Computed values

| crystal | symmetry | case | method | remark | ⁶⁹Ga isotropic hyperfine coupling [MHz] | dipolar hyperfine coupling T(⁶⁹Ga) (A∥ = A_iso + 2T) [MHz] |
|---|---|---|---|---|---|---|
| wurtzite gallium mononitride | - | W at an interstitial site (W_i), charge +2, spin 1, about Cs symmetry, nucleus: Ga with 4 N at 1.93 to 2.00 Å, 4.54 Å from the atom with the most spin | DD-PBE0 on HSE06 geometries | the isotropic part lacks core polarization | 45.4 | 2.79 |
| β-gallia | C2/m | complex of Li at an interstitial site and a Ca-on-Ga substitution (Li_i–Ca_Ga), charge +1, spin 1/2, on the Ga site with 6 O at a mean 2.00 Å, about C1 symmetry, nucleus: Ga with 6 O at 1.94 to 2.07 Å, 2.07 Å from the atom with the most spin | r2SCAN on HSE06 geometries | the isotropic part lacks core polarization; in a test radical the isotropic part was over 25% off the all-electron value | -44.0 | -0.55 |
| ZB gallium monoarsenide | - | complex of a Si-on-Ga substitution and an O-on-As substitution (Si_Ga–O_As), charge -1, spin 1/2, about Cs symmetry, nucleus: Ga with 3 As at 2.53 to 2.69 Å and 1 Ga at 2.84 Å, with the most spin, mean of 2 alike | r2SCAN on HSE06 geometries | this charge is never the stable one; the isotropic part lacks core polarization; in a test radical the isotropic part was over 25% off the all-electron value | 2464 | 18.3 |